Calculated properties

Crystal & Space group & System & Method & Remark & Result \\
\hline
zinc blende ZnS & F-43m & Va_Zn^{0} defect, 32-atom cell & DFT (PBE) & doubtful: the moment doesn't fit the electron count, so bands are partly filled on this k-mesh & net spin moment of the cell 0.889 μB; largest spin moment on one atom 0.086 μB \\
trigonal SnSi2Ge3 & P3m1 & Va_Sn^{0} defect, 24-atom cell, from the pure elements & WC & doubtful: it includes the strain energy of another functional's geometry & defect formation energy 1.6 eV \\
theta-Al2O3 & C2/m & H_i^{0} defect, 30-atom cell & DFT (PBE) & - & largest shift of a host atom 0.072 Å \\
orthorhombic GaInN2(010) surface & Pmc21 & 17.5 Å film & DFT (PBEsol) & - & surface energy 1.6 J/m² \\